First-principles data

When an ordered monolayer of the thiol C12H10S (R-SH → RS* + ½ H2, R = biphenyl-4-yl) on clean Ru(0001) (packing density 3.17 molecules/nm², 1 per supercell) is calculated with rev-vdW-DF2 (remark: this kind of calculation missed its lab check), the monolayer thickness d between the uppermost atoms of the uncoated substrate and of the molecules, neglecting H is 7.8 Å. When an ordered monolayer of the phosphonic acid C6H7O3P (R-PO(OH)2 → RPO3H* + ½ H2, R = phenyl) on bare W(110) (4.72 molecules per nm², 2 per cell) is calculated with rev-vdW-DF2 (remark: this kind of calculation missed its lab check), the monolayer thickness d between the uppermost atoms of the uncoated substrate and of the molecules, neglecting H is 7.3 Å. When an ordered monolayer of the amine C18H39N (R-NH2 → RNH2*, R = octadecyl) on clean Mo(110) (packing density 4.09 molecules/nm², 2 per supercell) is calculated with rev-vdW-DF2 (remark: this kind of calculation missed its lab check), the monolayer thickness d between the uppermost atoms of the uncoated substrate and of the molecules, neglecting H is 18.6 Å. When an ordered monolayer of the silanetriol C11H26O3Si (O-H* + R-Si(OH)3 → O-Si(OH)2R* + H2O, R = undecyl) on silanol-terminated alpha-quartz SiO2(0001) (9.7 OH nm⁻², all geminal) (packing density 4.87 molecules/nm², 1 per supercell) is calculated with rev-vdW-DF2 (remark: this kind of calculation missed its lab check; the silanes aren't cross-linked; includes a rearrangement of the surface), the monolayer thickness d between the uppermost atoms of the uncoated substrate and of the molecules, neglecting H is 13.6 Å. When an ordered monolayer of the carboxylic acid C5H10O2 (R-COOH → RCOO* + ½ H2, R = butyl) on bare Cu(100) (4.51 molecules per nm², 2 per cell) is calculated with rev-vdW-DF2 (remark: this kind of calculation missed its lab check), the monolayer thickness d between the uppermost atoms of the uncoated substrate and of the molecules, neglecting H is 6.3 Å. We ran rev-vdW-DF2 on an ordered monolayer of the phosphonic acid C4H11O3P (R-PO(OH)2 → RPO3H* + H*, R = butyl, H* on a surface anion) on bare (001) surface of the monoclinic polymorph of HfO2 (packing density 3.79 molecules/nm², 1 per supercell) (remark: this kind of calculation missed its lab check; includes a rearrangement of the surface) and found that its monolayer thickness d between the uppermost atoms of the uncoated substrate and of the molecules, neglecting H is 5.5 Å. We ran rev-vdW-DF2 on an ordered monolayer of the phosphonic acid C2H7O3P (R-PO(OH)2 → RPO3H* + H*, R = ethyl, H* on a surface anion) on bare (001) surface of the monoclinic polymorph of WO3 (packing density 1.84 molecules/nm², 1 per supercell) (remark: this kind of calculation missed its lab check; protons moved, so the layer isn't quite the equation's product) and found that its monolayer thickness d between the uppermost atoms of the uncoated substrate and of the molecules, neglecting H is 2.1 Å. When an ordered monolayer of the phosphonic acid C11H25O3P (R-PO(OH)2 → RPO3H* + H*, R = undecyl, H* on a surface anion) on bare anatase TiO2(101) (3.45 molecules per nm², 2 per cell) is calculated with rev-vdW-DF2 (remark: this kind of calculation missed its lab check), the monolayer thickness d between the uppermost atoms of the uncoated substrate and of the molecules, neglecting H is 11.4 Å. When an ordered monolayer of the carboxylic acid C13H23F3O2 (R-COOH → RCOO* + H*, R = 12,12,12-trifluorododecyl, H* on a surface anion) on α-Al2O3 (surface orientation (0001), no adsorbates) (packing density 2.56 molecules/nm², 1 per supercell) is calculated with rev-vdW-DF2 (remark: this kind of calculation missed its lab check), the monolayer thickness d between the uppermost atoms of the uncoated substrate and of the molecules, neglecting H is 11.4 Å. We ran rev-vdW-DF2 on an ordered monolayer of the amine C4H11N (R-NH2 → RNH2*, R = butyl) on pristine Cu2O(111) (packing density 3.23 molecules/nm², 1 per supercell) (remark: this kind of calculation missed its lab check; a non-stoichiometric surface may be more stable; includes a rearrangement of the surface) and found that its monolayer thickness d between the uppermost atoms of the uncoated substrate and of the molecules, neglecting H is 4.1 Å. When an ordered monolayer of the sulfonic acid C4H10O3S (R-SO3H → RSO3* + ½ H2, R = butyl) on clean Co(0001) (packing density 4.76 molecules/nm², 1 per supercell) is calculated with rev-vdW-DF2 (remark: this kind of calculation missed its lab check), the monolayer thickness d between the uppermost atoms of the uncoated substrate and of the molecules, neglecting H is 7.3 Å. We ran rev-vdW-DF2 on an ordered monolayer of the thiol C11H24S (R-SH → RS* + ½ H2, R = undecyl) on pristine TiN(100) (packing density 3.74 molecules/nm², 1 per supercell) (remark: this kind of calculation missed its lab check) and found that its monolayer thickness d between the uppermost atoms of the uncoated substrate and of the molecules, neglecting H is 10.6 Å.